## bare W(110) surface, reaction Mo(MeCp)(CO)2(NO) → O* + C8H7MoNO2* (Mo(MeCp)(CO)2(NO) = dicarbonyl(methylcyclopentadienyl)(nitrosyl)molybdenum) at a full inhibitor layer of (dimethylamino)trimethylsilane (bound by SiMe3(NMe2) → SiC5H14N* + ½ H2; 2.0 per nm²), lateral cell area 1.48 nm², under 10 Pa of gas
transition-state theory on optB88-vdW//r2SCAN+rVV10 results
remark: not checked against measurements; from a constrained structure, not a true saddle; the inhibitors move aside, over an unknown barrier; the top may be a constrained point on the way into the layer; with estimated vibrations
log10 of the site-normalized net reaction rate in s⁻¹ at 150 °C, with competing channels neglected: -3.9
log10 of the site-normalized net reaction rate in s⁻¹ at 250 °C, with competing channels neglected: -4.1
log10 of the site-normalized net reaction rate in s⁻¹ at 350 °C, with competing channels neglected: -4.2

## SiOCH, modeled as methylated amorphous SiO2 with 2.8 Si-CH3 and 1.4 OH per nm², reaction O-H* + Ru(chd)(CO)3 → O-Ru(CO)3(chd·H)* (Ru(chd)(CO)3 = tricarbonyl(1,3-cyclohexadiene)ruthenium) at a full inhibitor layer of bis(dimethylamino)dimethylsilane (bound by SiMe2(NMe2)2 + H* → SiC4H12N* + C2H7N; 0.7 per nm²), lateral cell area 1.45 nm², under 10 Pa of gas
transition-state theory on ωB97M-V//r2SCAN+rVV10 results
remark: not checked against measurements; from a constrained structure, not a true saddle; one patch of a glass that a learned potential made; the final products' energy is unknown; the slab may have a lower form; with estimated vibrations
log10 of the site-normalized net reaction rate in s⁻¹ at 150 °C, with competing channels neglected: -35.1
log10 of the site-normalized net reaction rate in s⁻¹ at 250 °C, with competing channels neglected: -28.9
log10 of the site-normalized net reaction rate in s⁻¹ at 350 °C, with competing channels neglected: -24.6

## amorphous Al2O3 surface with an OH density of 7.2 nm⁻², reaction O-H* + MoO2Cl2 → O-MoO2Cl* + HCl at a full inhibitor layer of aniline (bound by aniline + OH* → C6H6N* + H2O; 4.5 per nm²), lateral cell area 1.11 nm², under 10 Pa of gas
transition-state theory on HSE06-D3(BJ)//r2SCAN+rVV10 results
remark: not checked against measurements; an unconfirmed saddle; one patch of a glass that a learned potential made; the slab has a lower form; with estimated vibrations
log10 of the site-normalized net reaction rate in s⁻¹ at 250 °C, with competing channels neglected: -18.1
log10 of the site-normalized net reaction rate in s⁻¹ at 400 °C, with competing channels neglected: -14.1
log10 of the site-normalized net reaction rate in s⁻¹ at 550 °C, with competing channels neglected: -11.5

## amorphous Si3N4 with 4.3 NH2 and 4.3 NH per nm², reaction [CHO2]* + MoO2Cl2 → Cl* + [CHO2]MoO2Cl at a full inhibitor layer of HCOOH (bound by HCOOH + NH2* → CHO2* + NH3; 4.3 per nm²), 1.16 nm² cell, gas at 10 Pa
transition-state theory on r2SCAN+rVV10 results
remark: not checked against measurements; from a constrained structure, not a true saddle; its edge-sharing tetrahedra may be unusually reactive; one patch of a glass that a learned potential made; the slab has a lower form; with estimated vibrations
log10 of the site-normalized net reaction rate in s⁻¹ at 250 °C, with competing channels neglected: 0.5
log10 of the site-normalized net reaction rate in s⁻¹ at 400 °C, with competing channels neglected: 1.3
log10 of the site-normalized net reaction rate in s⁻¹ at 550 °C, with competing channels neglected: 1.6